DFT results

Compound  Symmetry  System  Theory  Calculated minimum vertical band gap [eV]
In2GaPAs2  P3m1  +3% uniaxial strain along [0001]  HSEsol  0.413
MgBe2N2  P-3m1  -  HSE06@PBE  6.519
Bi5SbS9  -  isolated sheet, +2% biaxial strain in its plane  HSE03  1.343
Al3P2As  P3m1  +2.25% biaxial strain in the (10-10) plane, other dimensions held  WC  2.009
ordered Na0.5Li0.5NbO3  R3  +1.5% biaxial strain in the (0001) plane  PBE0@PBE  5.793
Ag3VO4 (silver orthovanadate)  P-1  +3% biaxial strain in the (001) plane  HSE06  2.502
CdZn2Te3  I-4m2  +4.5% shear strain between [001] and [110]  r2SCAN+D3(BJ)-ATM  1.410
ZrS2 (zirconium(IV) sulfide)  P-3m1  -  LDA (VWN)  1.302